DFT results

Formula, Space group, Theory, Strong-absorption onset (α = 10 μm⁻¹) [eV], Reflectance (589 nm) [%], Index of refraction n for 589 nm light, Extinction coefficient k at 589 nm, Index of refraction n for 193 nm light, Extinction coefficient k at 193 nm
AsVO4, I4_1/a, hybrid DFT (HSE06), 2.408, 30.51, 3.467, 0.002, 2.706, 1.753